Calculated properties

hybrid DFT (HSE06) run on vacant O site near the boundary between non-crystalline HfO₂ and non-crystalline In₃GaZn₂O₈, 2.0 Å deep in a-HfO₂, measured from interface 1 (remark: one site in one model; shallow levels aren't counted; a lower structure may be missing) finished: charge state stable throughout the band gap of amorphous In₃GaZn₂O₈ = 2 e
DFT (r2SCAN) run on Hf replacing In, plus added H, near the interface of an amorphous Al₂O₃ layer on amorphous In₃GaZn₂O₈, 2.4 Å deep in a-In₃GaZn₂O₈, measured from interface 1 (remark: one site in one model; shallow levels aren't counted) finished: charge state stable throughout the band gap of amorphous In₃GaZn₂O₈ = 2 e